DFT results

formula	space group	system	theory	remark	result
(01-12) Zr2Ru3Sb2 surface	R3m	terminated by 2 Sb over 2 Ru, from the bulk band edges	hybrid DFT (HSE06)	-	electron affinity 3.61 eV
(001) LaFe2Si2 surface	I4/mmm	terminated by a half-occupied layer of La over Si	DFT (r2SCAN)	-	magnetization integrated within the sphere around each topmost Fe atom 2.38 μ_B
Sn(SO3)2	P21/c	interstitial O, in the growth that favours it most	r2SCAN with HSE06 band edges	further charges may be stable	defect formation energy ΔHD,q (q = 0, EF = EV) 0.05 eV
Sr2V0.875Sn0.125O4	I4/mmm	random alloy	r2SCAN+U	-	V/N 13.5 Å³ per atom
CaZn1.2Pt3.8	P6/mmm	random alloy	DFT (r2SCAN)	-	average Zn–Zn nearest-neighbor distance 2.73 Å; average nearest-neighbor distance d(Zn–Pt) 2.61 Å; average Pt–Pt nearest-neighbor distance 2.70 Å
(001) Cd2GeP4 surface	Pnma	terminated by 2 P over 2 Cd, from the bulk band edges	DFT (r2SCAN)	-	valence band maximum below the vacuum level 4.91 eV
BiSc6S3	P21/m	(100) surface, ending in Bi over Sc	DFT (r2SCAN)	-	surface relaxation Δz of the outer Bi atoms (relative to the slab center, outward positive) -0.18 Å
(100) FeCo3Ga2 surface	P4/mmm	terminated by a half-occupied layer of FeGa2 over 3 Co	DFT (r2SCAN)	-	work function Φ 4.27 eV
AgIn5Se8	P-42m	V(In) defect, Wyck. 1b, frac. coords. 0.5 0.5 0.5	r2SCAN+rVV10 with HSE06 band edges	further charges may be stable	trap level Et − Ev (-/2-) 0.68 eV; trap depth Ec − Et (-/2-) 0.50 eV; trap level Et − Ev (2-/3-) 0.87 eV; trap depth Ec − Et (2-/3-) 0.31 eV
Zr3CuO	Cmcm	dilute As impurity	DFT (r2SCAN)	it replaces Cu	enthalpy of solution at saturation 0.20 eV; ΔV on adding the solute 1.4 Å³ per solute atom
(10-1) copper(II) oxysulfate surface	C2/m	terminated by O over O and Cu	DFT (r2SCAN)	-	surface relaxation Δz of the outer O atoms (relative to the slab center, outward positive) 0.00 Å
calcium scandium oxide	Fd-3m	Co(Sc) defect	hybrid DFT (HSE06)	-	trap level Et − Ev (2+/+) 0.18 eV; trap depth Ec − Et (2+/+) 5.39 eV; trap level Et − Ev (+/0) 1.37 eV; trap depth Ec − Et (+/0) 4.20 eV; trap level Et − Ev (0/-) 2.20 eV; trap depth Ec − Et (0/-) 3.38 eV